SrNi2In2 (I4/mmm) by PET-OMat-S (machine-learned potential) (remark: without LO-TO splitting) → maximum zone-center phonon frequency (no LO-TO splitting) 218 cm⁻¹
Pd4InGaAl4 (C2/m), -2% uniaxial strain along [001] by CHGNet 0.3.0 (machine-learned potential) (remark: doubtful: it relaxed to a cell whose proportions differ from the given one's by over 8%; without LO-TO splitting) → maximum zone-center phonon frequency (no LO-TO splitting) 243 cm⁻¹
Mg7In (Fm-3m) by SOGGA (remark: without LO-TO splitting) → maximum zone-center phonon frequency (no LO-TO splitting) 263 cm⁻¹
B2Al4P5As (P3m1) by r2SCAN (remark: without LO-TO splitting) → maximum zone-center phonon frequency (no LO-TO splitting) 712 cm⁻¹
HfCr2N (P4/nmm), on the lattice of HfV2N by HSE06 (remark: without LO-TO splitting) → maximum zone-center phonon frequency (no LO-TO splitting) 555 cm⁻¹
TaNi (P4/nmm), +0.75% biaxial strain in the (001) plane by EAM (force field) (remark: without LO-TO splitting) → maximum zone-center phonon frequency (no LO-TO splitting) 229 cm⁻¹
CdZn4S3Te2 (Imm2) by r2SCAN (remark: without LO-TO splitting) → maximum zone-center phonon frequency (no LO-TO splitting) 298 cm⁻¹
LaYCN2O2 (P3m1), at 5 GPa by SevenNet-l3i5 (machine-learned potential) (remark: without LO-TO splitting) → maximum zone-center phonon frequency (no LO-TO splitting) 2211 cm⁻¹
AlBAs2 (R3m), -3% uniaxial strain along [1-100], other dimensions held by r2SCAN (remark: without LO-TO splitting) → maximum zone-center phonon frequency (no LO-TO splitting) 648 cm⁻¹
MoTi2Al (Fm-3m), on the lattice of MoMn2Al by PBEsol (remark: without LO-TO splitting) → maximum zone-center phonon frequency (no LO-TO splitting) 453 cm⁻¹
Ag4SnBi (P4/mmm) by PET-OMat-S (machine-learned potential) (remark: without LO-TO splitting) → maximum zone-center phonon frequency (no LO-TO splitting) 129 cm⁻¹
ScAg2GaS4 (I-4) by HSE06 (remark: without LO-TO splitting) → maximum zone-center phonon frequency (no LO-TO splitting) 361 cm⁻¹
PtSBr2 (P21/m) by rVV10 (remark: without LO-TO splitting) → maximum zone-center phonon frequency (no LO-TO splitting) 362 cm⁻¹
PbTa2O6 (lead metatantalate) (C2/m) by HSE06 (remark: without LO-TO splitting) → maximum zone-center phonon frequency (no LO-TO splitting) 855 cm⁻¹
A15 Ta3Au by r2SCAN (remark: without LO-TO splitting) → maximum zone-center phonon frequency (no LO-TO splitting) 228 cm⁻¹
TiVInC (P63mc) by PET-OMat-S (machine-learned potential) (remark: without LO-TO splitting) → maximum zone-center phonon frequency (no LO-TO splitting) 653 cm⁻¹